First-principles data

| formula | case | functional | remark | C_Q (e²qQ/h) of ¹⁷O [MHz] |
|---|---|---|---|---|
| low-density a-InGaZnO₄ model with ρ = 5.24 g·cm⁻³ | O atom (bonded to 1 In, 1 Ga and 1 Zn at 1.82 to 2.06 Å), quenched sample no. 5, free of defects | r2SCAN with semicore states | such values missed their lab check; a learned potential made the glass | 4.74 |